{"compound": "zinc-blende GeSi", "system": "Ni atom occupying a Si lattice site", "method": "r2SCAN meta-GGA", "closest nickel–germanium distance, charge state -1 [Å]": 2.26, "displacement of Ni from the lattice site in charge state -1 [Å]": 0.13}
{"compound": "diamond-cubic Ge", "system": "substitutional Ni impurity", "method": "HSE06 hybrid DFT", "closest nickel–germanium distance, charge state 0 [Å]": 2.26, "displacement of Ni from the lattice site in charge state 0 [Å]": 0.18, "closest nickel–germanium distance, charge state -1 [Å]": 2.29, "displacement of Ni from the lattice site in charge state -1 [Å]": 0.12, "closest nickel–germanium distance, charge state -2 [Å]": 2.24, "displacement of Ni from the lattice site in charge state -2 [Å]": 0.04}